r2SCAN run on Pr4NdN5 in I4, No. 79 finished: hole effective mass in the ab plane = 0.46 m₀, c-axis hole effective mass = 0.49 m₀